When the reaction Hf(OCH3)2* + Cl* + CH3OH(g) → Hf(OCH3)3* + HCl(g) at a top Hf atom (originally bonded to 4 O and 3 Cl) on chlorinated monoclinic HfO2(-111), with 9.2 Cl per nm² (1.31 nm² cell) is calculated with r2SCAN+rVV10 (remark: not checked against measurements; includes the strain of a crowded layer; may include a rearrangement of the surface), the reaction energy of the ligand's uptake is -0.28 eV.
We ran RPBE//r2SCAN+rVV10 on the reaction Al* + F* + Ga(NMe2)3(g) → Al(NMe2)* + GaF(NMe2)2(g) at a top Al atom (originally bonded to 3 O and 3 F) on fluorinated α-Al<sub>2</sub>O<sub>3</sub>(0001) with 15.3 F/nm² (lateral cell area of 1.37 nm²) (remark: not checked against measurements) and found that its reaction energy of the ligand's uptake is 1.87 eV.
We ran ωB97M-V//r2SCAN+rVV10 on the reaction ZrBr2* + F* + HBr(g) → ZrBr3* + HF(g) at a top Zr atom (originally bonded to 6 F) on beta-ZrF<sub>4</sub> (-111) (lateral cell area of 1.80 nm²) (remark: not checked against measurements; a state may be metastable) and found that its reaction energy of the ligand's uptake is 0.49 eV.
We ran ωB97M-V//r2SCAN+rVV10 on the reaction Hf* + F* + HCOOH(g) → Hf(HCOO)* + HF(g) at the added Hf atom (originally bonded to 6 F) on HfF<sub>4</sub>(100) with a single HfF<sub>4</sub> unit added (lateral cell area of 1.52 nm²) (remark: not checked against measurements) and found that its reaction energy of the ligand's uptake is -0.59 eV.
We ran r2SCAN+rVV10 on the reaction Zr(acac)* + F* + Sn(acac)2(g) → Zr(acac)2* + SnF(acac)(g) at a top Zr atom (originally bonded to already come out onto the surface, 6.4 Å from its site, and has 6 F) on fluorinated m-ZrO<sub>2</sub>(-111) with 18.0 F/nm² (after surface restructuring, in a cell of 1.33 nm²) (remark: not checked against measurements; crowded by its periodic images; includes a rearrangement of the surface; the surface has many rebuilt forms, and lower ones may exist; the surface is metastable, as it has a lower form) and found that its reaction energy of the ligand's uptake is -0.93 eV.
When the reaction ZnH* + F* + SiH4(g) → ZnH2* + SiH3F(g) at a top Zn atom (originally bonded to 4 F and 1 O) on fluorinated wurtzite ZnO(10-10), with 11.9 F per nm² (1.34 nm² cell) is calculated with RPBE//r2SCAN+rVV10 (remark: not checked against measurements; a state may be metastable; the surface is metastable, as it has a lower form), the reaction energy of the ligand's uptake is -0.55 eV.
We ran ωB97M-V//r2SCAN+rVV10 on the reaction Mg(hfac)* + Cl* + Hhfac(g) → Mg(hfac)2* + HCl(g) at a top Mg atom (originally bonded to 5 Cl) on (10-14) MgCl<sub>2</sub> surface (lateral cell area of 1.56 nm²) (remark: not checked against measurements) and found that its reaction energy of the ligand's uptake is -0.39 eV.
When the reaction Ga(NMe2)* + F* + HNMe2(g) → Ga(NMe2)2* + HF(g) at a top Ga atom (originally bonded to 3 F and 2 O) on β-Ga<sub>2</sub>O<sub>3</sub>(010) slab with a fluorinated surface holding 11.6 F per nm² (lateral cell area of 1.37 nm²) is calculated with ωB97M-V//r2SCAN+rVV10 (remark: not checked against measurements; a state may be metastable; the surface is metastable, as it has a lower form), the reaction energy of the ligand's uptake is 0.42 eV.